DFT results

harmonic transition-state theory on r²SCAN+rVV10//rev-vdW-DF2 run on dissociation of adsorbed SiH₄ into adsorbed SiH₃ and H on Br-precovered Mo(110) (3.6 Br atoms per nm²), supercell area of 1.12 nm² (remark: the same calculation in rev-vdW-DF2 missed its lab check on clean surfaces' barriers) finished: log10(reaction probability per collision from the gas) at 300 °C, site blocking by the layer ignored = 0.0
harmonic transition-state theory on RPBE//rev-vdW-DF2 run on decomposition of surface-bound BH₂F to surface-bound BHF and hydrogen adatom on Ru(0001) (remark: a reactant or product has no intact minimum) finished: reactive sticking coefficient at 300 °C (log10) = 0.0